DFT results

Task: estimate the PBE0-D3(BJ)/SMD//B3LYP-D4 result for Si–O bond cleavage in Si(OH)F2-OSi(OH)3 (a cluster model of SiO2) by F⁻ in aqueous solution (associative attack at 1 molar etchant, with 3 more water molecules included explicitly) (remark: this method missed its lab check).
Answer: maximum Gibbs energy rise from the reactants or any minimum to a later transition state at 25 °C 70.6 kJ/mol and log10(k_Eyring/s⁻¹) per bond at 25 °C with 1 mol/L etchant 0.4

Q: What does ωB97M-V/SMD//B3LYP-D4 give for the aqueous cleavage of the Si-C bond of SiF-CH2 at a corner of the cage Si4(CH2)6, whose other corners bear H (a cluster model of SiC) by HF2⁻ (3 further explicit waters, etchant at 1 mol/L, associative path) (remark: this method missed its lab check)?
A: The maximum Gibbs energy rise from the reactants or any minimum to a later transition state at 25 °C is 159.0 kJ/mol, the log10(k_Eyring/s⁻¹) per bond at 25 °C with 1 mol/L etchant is -15.1 and the log k2 (Eyring, per bond, k2 in M⁻¹ s⁻¹, 25 °C, infinite dilution) is -15.1.

Q: What does ωB97M-V/SMD//B3LYP-D4 give for the aqueous cleavage of the Al-O bond of [Al(OH)3-OSi(OH)3]⁻ (a cluster model of a silicate of Al) by F⁻ (3 further explicit waters, etchant at 1 mol/L, a path on which the metal first binds the new group) (remark: this method missed its lab check; continuum solvation is poor at so high a charge; the metal has fewer neighbors than in many solids, so may react far more easily than its film; the metal may hold too few waters; ωB97M-V's barriers on metals are below measured ones; forms with a further bridge, which can be much lower, were left out)?
A: The maximum Gibbs energy rise from the reactants or any minimum to a later transition state at 25 °C is 51.1 kJ/mol and the log10(k_Eyring/s⁻¹) per bond at 25 °C with 1 mol/L etchant is 3.8.

Task: estimate the r²SCAN-D4/SMD//B3LYP-D4 result for the aqueous cleavage of the Al-O bond of [Al(OH)3-OSi(OH)3]⁻ (a cluster model of a silicate of Al) by H2O2 (keeping its O-O bond) (3 further explicit waters, etchant at 1 mol/L, an alternative to the lowest path found, a path on which the metal first binds the new group) (remark: this method missed its lab check; the metal has fewer neighbors than in many solids, so may react far more easily than its film; the metal may hold too few waters; ωB97M-V's barriers on metals are below measured ones; forms with a further bridge, which can be much lower, were left out).
Answer: maximum Gibbs energy rise from the reactants or any minimum to a later transition state at 25 °C 67.2 kJ/mol

Q: What does r²SCAN-D4/SMD//B3LYP-D4 give for the H3PO4-facilitated splitting of the Si–N linkage of Si(NH2)2(OH)-N(SiH3)2 (a molecular model of silicon nitride) by water in aqueous media (associative attack at 1 molar etchant, with 3 more water molecules included explicitly) (remark: this method missed its lab check; probably overstates the barrier, as another protonated group would leave first; ωB97M-V's Si-N barriers are far below those from measured etch rates)?
A: The maximum Gibbs energy rise from the reactants or any minimum to a later transition state at 25 °C is 56.7 kJ/mol and the log10(k_Eyring/s⁻¹) per bond at 25 °C with 1 mol/L etchant is 2.9.

Q: What does DLPNO-CCSD(T)/CBS//B3LYP-D4 plus ωB97M-V/SMD solvation give for hydrolytic cleavage of the germanium–silicon bond of the SiGe model compound GeH3-SiH3 by H2O in an aqueous medium (direct mechanism in pure water, no adduct, 3 extra explicit H2O) (remark: this method missed its lab check; ωB97M-V's barriers for Ge and SiGe are far above those from measured etch rates)?
A: The maximum Gibbs energy rise from the reactants or any minimum to a later transition state at 25 °C is 213.7 kJ/mol and the log10 k (Eyring, per bond, k in s⁻¹, 25 °C, pure water) is -24.6.

Q: What does LC-ωPBE-D3(BJ)/SMD//B3LYP-D4 give for the aqueous oxidation of the Si-H bond of Si(AsH2)(SiH3)(OH)-H (a cluster model of silicon with arsenic) by peracetic acid (+3 explicit H2O, 1 M etchant, 1-step oxidation) (remark: this method missed its lab check)?
A: The maximum Gibbs energy rise from the reactants or any minimum to a later transition state at 25 °C is 131.5 kJ/mol and the log10(k_Eyring/s⁻¹) per bond at 25 °C with 1 mol/L etchant is -10.2.

Task: estimate the LC-ωPBE-D3(BJ)/SMD//B3LYP-D4 result for Ge-Ge bond cleavage in GeH(OH)2-GeH3 (a cluster model of germanium) by OH⁻ in aqueous solution (associative attack at 1 molar etchant, with 3 more water molecules included explicitly) (remark: this method missed its lab check; ωB97M-V's barriers for Ge and SiGe are far above those from measured etch rates).
Answer: maximum Gibbs energy rise from the reactants or any minimum to a later transition state at 25 °C 86.5 kJ/mol and log10(k_Eyring/s⁻¹) per bond at 25 °C with 1 mol/L etchant -2.4

Q: What does ωB97M-V/SMD//B3LYP-D4 give for the cleavage of the Si–C bond in Si(OH)3-CH2SiH3 (model cluster for SiC or SiCO) by aqueous F⁻ (no further explicit waters, etchant at 1 mol/L, associative path) (remark: this method missed its lab check; B3LYP-D4 and ωB97M-V disagree, so the saddle may be misplaced; with so few waters the separated reactants lie too high, so the etchant seems too reactive)?
A: The maximum Gibbs energy rise from the reactants or any minimum to a later transition state at 25 °C is 85.4 kJ/mol, the log10(k_Eyring/s⁻¹) per bond at 25 °C with 1 mol/L etchant is -2.2 and the log k2 (Eyring, per bond, k2 in M⁻¹ s⁻¹, 25 °C, infinite dilution) is 3.7.

Q: What does r²SCAN-D4/SMD//B3LYP-D4 give for the aqueous cleavage of the Si-O bond of Si(CH3)(OCH3)(CH2OC(O)(C(CH3)(=CH2)))-OCH3 by acid hydrolysis with H3O⁺ (associative attack at 1 molar etchant, with 3 more water molecules included explicitly) (remark: this method missed its lab check; probably too high, as the hydronium must stay beside the bond)?
A: The maximum Gibbs energy rise from the reactants or any minimum to a later transition state at 25 °C is 63.2 kJ/mol and the log10(k_Eyring/s⁻¹) per bond at 25 °C with 1 mol/L etchant is 1.7.

Q: What does PBE0-D3(BJ)/SMD//B3LYP-D4 give for the rupture of the Si–Cl bond of the post-halogen-etch silicon model cluster Si(SiH3)3–Cl by HF(aq) (associative attack at 1 molar etchant, with 3 more water molecules included explicitly) (remark: this method missed its lab check; rough, as its top isn't a saddle; a lower path may exist)?
A: The maximum Gibbs energy rise from the reactants or any minimum to a later transition state at 25 °C is 69.2 kJ/mol and the log10(k_Eyring/s⁻¹) per bond at 25 °C with 1 mol/L etchant is 0.7.

Q: What does PBE0-D3(BJ)/SMD//B3LYP-D4 give for the reaction in which HO2⁻ in water oxidizes the silicon–silicon bond of the Si model cluster SiHF2-SiH3 (multistep oxidation in 1 M etchant with 3 extra explicit solvent waters) (remark: this method missed its lab check; another path, with a much lower barrier, may be taken instead)?
A: The maximum Gibbs energy rise from the reactants or any minimum to a later transition state at 25 °C is 27.2 kJ/mol and the log10(k_Eyring/s⁻¹) per bond at 25 °C with 1 mol/L etchant is 8.0.

Q: What does ωB97M-V/SMD//B3LYP-D4 give for the aqueous cleavage of the Si-H bond of Si(AsH2)(SiH3)(OH)-H (a cluster model of silicon with arsenic) by F⁻ (associative attack at 1 molar etchant, with 3 more water molecules included explicitly) (remark: this method missed its lab check)?
A: The maximum Gibbs energy rise from the reactants or any minimum to a later transition state at 25 °C is 85.6 kJ/mol, the log10(k_Eyring/s⁻¹) per bond at 25 °C with 1 mol/L etchant is -2.2 and the log k2 (Eyring, per bond, k2 in M⁻¹ s⁻¹, 25 °C, infinite dilution) is -2.2.

Q: What does ωB97M-V/SMD//B3LYP-D4 give for the aqueous cleavage of the Si-O bond of SiF3-OSi(OH)3 (a cluster model of SiO2) by H2SO4 (3 further explicit waters, etchant at 1 mol/L, its parts already together, an alternative to the lowest path found, associative path) (remark: this method missed its lab check; rough, as a constrained structure stands in for a saddle)?
A: The maximum Gibbs energy rise from the reactants or any minimum to a later transition state at 25 °C is 60.0 kJ/mol.

Task: estimate the ωB97M-V/SMD//B3LYP-D4 result for the aqueous oxidation of the Si-H bond of Si(OSiH3)3-H (a cluster model of silicon's native oxide) by H2O2 with H3O⁺ (3 further explicit waters, etchant at 1 mol/L, its parts already together, an alternative to the lowest path found, one-step oxidation) (remark: this method missed its lab check).
Answer: maximum Gibbs energy rise from the reactants or any minimum to a later transition state at 25 °C 131.1 kJ/mol

Task: estimate the PBE0-D3(BJ)/SMD//B3LYP-D4 result for the aqueous reaction Al(OH)2(H2O)-OSi(OH)3 + HCl (Al–O cleavage, Al silicate cluster model) (3 more waters included explicitly, 1 mol dm⁻³ etchant with its components already associated, metal first takes up the new ligand) (remark: this method missed its lab check; the metal has fewer neighbors than in many solids, so may react far more easily than its film; the metal may hold too few waters; ωB97M-V's barriers on metals are below measured ones; forms with a further bridge, which can be much lower, were left out).
Answer: maximum Gibbs energy rise from the reactants or any minimum to a later transition state at 25 °C 50.4 kJ/mol and log10 of the reaction rate per bond in 1/s from the Eyring equation at 25 °C with the preassociated etchant complex at 1 M 4.0

Task: estimate the ωB97M-V/SMD//B3LYP-D4 result for the aqueous oxidation of the Si-H bond of Si(OSiH3)(SiH3)(OH)-H (a cluster model of silicon with oxygen) by peracetic acid (multistep oxidation in 1 M etchant with 3 extra explicit solvent waters) (remark: this method missed its lab check).
Answer: maximum Gibbs energy rise from the reactants or any minimum to a later transition state at 25 °C 96.3 kJ/mol, log10(k_Eyring/s⁻¹) per bond at 25 °C with 1 mol/L etchant -4.1 and log k2 (Eyring, per bond, k2 in M⁻¹ s⁻¹, 25 °C, infinite dilution) -4.1

Task: estimate the PBE0-D3(BJ)/SMD//B3LYP-D4 result for the aqueous oxidation of the Si-Si bond of Si(SiH3)2(OH)-SiH3 (a cluster model of silicon) by H2O2 with H3O⁺ (+3 explicit H2O, [preassociated etchant] = 1 M, one-step oxidation) (remark: this method missed its lab check).
Answer: maximum Gibbs energy rise from the reactants or any minimum to a later transition state at 25 °C 102.1 kJ/mol and log10 of the reaction rate per bond in 1/s from the Eyring equation at 25 °C with the preassociated etchant complex at 1 M -5.1

Task: estimate the PBE0-D3(BJ)/SMD//B3LYP-D4 result for the aqueous cleavage of the Si-Cl bond of Si(SiH3)3-Cl (a cluster model of silicon after a halogen's etch) by HO2⁻ (keeping its O-O bond) (3 additional explicit waters, etchant concentration 1 mol/L, associative mechanism, alternative to the lowest-energy path located) (remark: this method missed its lab check; rough, as a constrained structure stands in for a saddle).
Answer: maximum Gibbs energy rise from the reactants or any minimum to a later transition state at 25 °C 40.4 kJ/mol

Q: What does PBE0-D3(BJ)/SMD//B3LYP-D4 give for the aqueous cleavage of the Zn-O bond of Zn(OH)(H2O)2-OZn(OH)(H2O)2 (a cluster model of an oxide of In, Ga, Zn or Sn, such as IGZO or ITO) by Cl⁻ (3 additional explicit waters, etchant concentration 1 mol L⁻¹, via initial coordination of the entering ligand to the metal, not the lowest route located) (remark: this method missed its lab check; rough, as a constrained structure stands in for a saddle; the metal has fewer neighbors than in many solids, so may react far more easily than its film; the metal may hold too few waters; ωB97M-V's barriers on metals are below measured ones; forms with a further bridge, which can be much lower, were left out)?
A: The maximum Gibbs energy rise from the reactants or any minimum to a later transition state at 25 °C is 49.5 kJ/mol.

Task: estimate the r²SCAN-D4/SMD//B3LYP-D4 result for acid attack by aqueous H3O⁺ on the silicon nitride model cluster Si(NH2)2F-NH2 with hydrolysis of its Si–N bond (associative attack at 1 molar etchant, with 3 more water molecules included explicitly) (remark: this method missed its lab check; ωB97M-V's Si-N barriers are far below those from measured etch rates).
Answer: maximum Gibbs energy rise from the reactants or any on- or off-path minimum to a later transition state at 25 °C 42.4 kJ/mol and log10(k_Eyring/s⁻¹) per bond at 25 °C with 1 mol/L etchant 5.4

Q: What does r²SCAN-D4/SMD//B3LYP-D4 give for the aqueous oxidation of the Si-Si bond of SiH2(OH)-Si(SiH3)2GeH3 (a cluster model of SiGe) by HO2⁻ (multistep oxidation in 1 M etchant with 3 extra explicit solvent waters) (remark: this method missed its lab check)?
A: The maximum Gibbs energy rise from the reactants or any minimum to a later transition state at 25 °C is 30.0 kJ/mol and the log10(k_Eyring/s⁻¹) per bond at 25 °C with 1 mol/L etchant is 7.5.

Q: What does ωB97M-V/C-PCM//B3LYP-D4 give for the aqueous cleavage of the As-O bond of As(OH)2-OAs(OH)2 (a cluster model of the native oxide of a III-V compound of As) by F⁻ (associative attack at 1 molar etchant, with 3 more water molecules included explicitly) (remark: this method missed its lab check)?
A: The maximum Gibbs energy rise from the reactants or any minimum to a later transition state at 25 °C is 51.6 kJ/mol and the log10(k_Eyring/s⁻¹) per bond at 25 °C with 1 mol/L etchant is 3.8.

Task: estimate the DLPNO-CCSD(T)/CBS//B3LYP-D4 plus ωB97M-V/SMD solvation result for the aqueous cleavage of the Si-Si bond of Si(BH3⁻)(SiH3)(OH)-SiH3 (a cluster model of silicon with boron) by HF2⁻ (3 additional explicit water molecules, 1 M etchant, direct pathway without adduct formation) (remark: this method missed its lab check; continuum solvation is poor at so high a charge).
Answer: maximum Gibbs energy rise from the reactants or any minimum to a later transition state at 25 °C 95.1 kJ/mol and log10(k_Eyring/s⁻¹) per bond at 25 °C with 1 mol/L etchant -3.9

Q: What does ωB97M-V/C-PCM//B3LYP-D4 give for the H3PO4-promoted hydrolytic cleavage of the Si(NH2)2-NH bond (Si–N) in cyclic Si(NH2)2NH(SiH2NH) (a cluster model for silicon nitride) in water (1 M etchant plus 3 more explicit water molecules, associative channel, second alternative to the lowest channel identified) (remark: this method missed its lab check; ωB97M-V's Si-N barriers are far below those from measured etch rates)?
A: The maximum Gibbs energy rise from the reactants or any minimum to a later transition state at 25 °C is 36.3 kJ/mol.

Task: estimate the PBE0-D3(BJ)/SMD//B3LYP-D4 result for the aqueous cleavage of the Ge-Si bond of GeH(SiH3)2-SiH3 (a cluster model of SiGe) by HF (3 further explicit waters, etchant at 1 mol/L, direct path with no adduct) (remark: this method missed its lab check; ωB97M-V's barriers for Ge and SiGe are far above those from measured etch rates).
Answer: maximum Gibbs energy rise from the reactants or any minimum to a later transition state at 25 °C 185.9 kJ/mol and log10(k_Eyring/s⁻¹) per bond at 25 °C with 1 mol/L etchant -19.8

Task: estimate the r²SCAN-D4/SMD//B3LYP-D4 result for the aqueous cleavage of the Si-O bond of Si(NH2)2(OH)-OSiH3 (a cluster model of silicon oxynitride) by HF with H3O⁺ (3 further explicit waters, etchant at 1 mol/L, its parts already together, associative path) (remark: this method missed its lab check; probably overstates the barrier, as another protonated group would leave first).
Answer: maximum Gibbs energy rise from the reactants or any minimum to a later transition state at 25 °C 35.0 kJ/mol and log10 of the reaction rate per bond in 1/s from the Eyring equation at 25 °C with the preassociated etchant complex at 1 M 6.7

Q: What does ωB97M-V/C-PCM//B3LYP-D4 give for the aqueous cleavage of the Si-O bond of Si(CH(CH3)2)(OH)2-OSiH3 (a cluster model of a low-k film or a silane's monolayer) by HF2⁻ (3 further explicit waters, etchant at 1 mol/L, associative path) (remark: this method missed its lab check)?
A: The maximum Gibbs energy rise from the reactants or any minimum to a later transition state at 25 °C is 63.9 kJ/mol and the log10(k_Eyring/s⁻¹) per bond at 25 °C with 1 mol/L etchant is 1.6.

Task: estimate the r²SCAN-D4/SMD//B3LYP-D4 result for hydrolytic cleavage of the scandium–nitrogen bond of the ScN model compound Sc(OH)2(H2O)-NHSc(OH)2(H2O) by H2O in an aqueous medium (hydrolytic cleavage in neat water with 3 additional explicit waters) (remark: this method missed its lab check; the metal has fewer neighbors than in many solids, so may react far more easily than its film; the metal may hold too few waters; ωB97M-V's barriers on metals are below measured ones; forms with a further bridge, which can be much lower, were left out).
Answer: maximum Gibbs energy rise from the reactants or any minimum to a later transition state at 25 °C 44.0 kJ/mol and log10 k (Eyring, per bond, k in s⁻¹, 25 °C, pure water) 5.1

Task: estimate the PBE0-D3(BJ)/SMD//B3LYP-D4 result for the aqueous cleavage of the Si-Si bond of SiH(OH)-SiH2 in the ring SiH(OH)(SiH2)4 (a cluster model of amorphous silicon) by OH⁻ (3 additional explicit water molecules, 1 M etchant, direct pathway without adduct formation) (remark: this method missed its lab check; a lower path may exist).
Answer: maximum Gibbs energy rise from the reactants or any minimum to a later transition state at 25 °C 78.0 kJ/mol and log10(k_Eyring/s⁻¹) per bond at 25 °C with 1 mol/L etchant -0.9

Q: What does r²SCAN-D4/SMD//B3LYP-D4 give for hydrolytic cleavage of the silicon–oxygen bond of the SiO2 model compound Si(OSiH3)F2-OSiH3 by H2O in an aqueous medium (model with 3 extra explicit waters, reacting associatively in pure water) (remark: this method missed its lab check)?
A: The maximum Gibbs energy rise from the reactants or any minimum to a later transition state at 25 °C is 41.7 kJ/mol and the log10 k (Eyring, per bond, k in s⁻¹, 25 °C, pure water) is 5.5.

Q: What does ωB97M-V/SMD//B3LYP-D4 give for the aqueous cleavage of the Si-N bond of SiF-NH at a corner of the cage Si4(NH)6, whose other corners bear H (a cluster model of silicon nitride) by H3PO4 (3 further explicit waters, etchant at 1 mol/L, an alternative to the lowest path found, associative path) (remark: this method missed its lab check; ωB97M-V's Si-N barriers are far below those from measured etch rates)?
A: The maximum Gibbs energy rise from the reactants or any minimum to a later transition state at 25 °C is 29.0 kJ/mol.